DFT results

DFT-r2SCAN run on YAu2Zn5 [C2/m] finished: N(E) within ~0.4 eV of E_F = 0.316 states/eV per atom
DFT-r2SCAN run on CePdIn4 [Cmcm] finished: magnetic moment = 0.20 μB/atom